{"formula": "corundum (alumina)", "case": "pair made of H at an interstitial site and a C dopant on an Al site, minimum-energy configuration at every charge state", "xc": "HSE06", "remark": "not checked against measurements", "lowest principal elastic dipole moment at charge 0 (positive sign: defect expands the lattice) [eV]": -3.8, "P2 (q = 0), elastic dipole tensor eigenvalue with P1 ≤ P2 ≤ P3 (positive for expansion) [eV]": -3.8, "maximum eigenvalue of the elastic dipole tensor Pij for q = 0 (positive = expansive) [eV]": 15.0}
{"formula": "3C-SiC", "sg": "F-43m", "case": "N on C's site next to a vacancy of Si, in its lowest form at each charge", "xc": "r2SCAN", "remark": "the spin is unsure; not checked against measurements", "algebraically smallest eigenvalue of Pij, the elastic dipole tensor, in the +1 charge state with EF at the valence-band edge (positive if the crystal expands) [eV]": -4.6, "elastic dipole tensor, middle principal component, q = +1, EF at VBM, positive if the defect expands the lattice [eV]": -2.2, "P1 in the +1 charge state for EF = Ev (elastic dipole principal values ordered P1 ≥ P2 ≥ P3, positive for dilatation of the crystal) [eV]": 8.7}